Calculated properties

formula  space group  system  functional  computed band gap [eV]
LaFe₃CoB₄  Pc  no spin  r²SCAN  0.00